DFT results

Si in place of one Ru atom 3.0 Å below the Ru(10-10) surface by RPBE on rescaled rev-vdW-DF2 geometries (remark: the same calculation in rev-vdW-DF2 missed its lab check on pure metals) -> Si_Ru defect formation energy with chemical potentials from solid Si and solid Ru -0.27 eV, ΔE_seg (this site minus the equivalent site at 4.6 Å depth) 0.09 eV
substitutional Sb on one Si site 1.9 Å below the Si-terminated NbSi2(10-12) surface by rev-vdW-DF2 (remark: this method missed its lab check on pure metals) -> substitutional impurity formation energy (μ_Sb set by gaseous SbH3 minus 3/2 H2, μ_Si by bulk solid Si) -0.19 eV, ΔE_seg (this site minus the equivalent site at 4.1 Å depth) -0.08 eV
substitutional Cl on one Si site 4.6 Å below the Si-terminated NiSi2(111) surface by rev-vdW-DF2 (remark: this method missed its lab check on pure metals) -> formation energy of substitutional Cl on the Si site relative to HCl(g) − 1/2 H2(g) and Si(s) 2.84 eV
Al/Ru-terminated RuAl(110) with one outermost Al atom replaced by Si by RPBE on rescaled rev-vdW-DF2 geometries (remark: the same calculation in rev-vdW-DF2 missed its lab check on pure metals) -> Si_Al defect formation energy with chemical potentials from solid Si and solid Al -0.45 eV, ΔE_seg (this site minus the equivalent site at 4.2 Å depth) -0.09 eV
substitutional Sb on one Si site 5.1 Å below the Si-terminated PtSi(011) surface, unit cell with b < a < c by RPBE on rescaled rev-vdW-DF2 geometries (remark: the same calculation in rev-vdW-DF2 missed its lab check on pure metals) -> substitutional impurity formation energy (μ_Sb set by gaseous SbH3 minus 3/2 H2, μ_Si by bulk solid Si) 0.53 eV
I_Al defect 4.9 Å beneath the Al/Sc-terminated (111) surface of Al3Sc by BEEF-vdW on rescaled rev-vdW-DF2 geometries (remark: the same calculation in rev-vdW-DF2 missed its lab check on pure metals) -> formation energy of substitutional I on the Al site relative to HI(g) − 1/2 H2(g) and Al(s) 2.37 eV
Sb_Ni defect 1.7 Å beneath the Ni/Si-terminated (111) surface of NiSi, unit cell with b < a < c, Sb leaves the site during geometry optimization by RPBE on rescaled rev-vdW-DF2 geometries (remark: the same calculation in rev-vdW-DF2 missed its lab check on pure metals; a host atom moved far off its site; metastable, as the impurity lies over 1 eV lower away from the site) -> reaction energy for substituting Sb for Ni, consuming SbH3(g) and releasing 3/2 H2(g) and ferromagnetic Ni(s) 1.82 eV
substitutional W on one Si site 0.4 Å below the Si-terminated TaSi2(10-12) surface by BEEF-vdW on rescaled rev-vdW-DF2 geometries (remark: the same calculation in rev-vdW-DF2 missed its lab check on pure metals) -> W_Si defect formation energy with chemical potentials from solid W and solid Si 2.74 eV, ΔE_seg (this site minus the equivalent site at 4.2 Å depth) 0.39 eV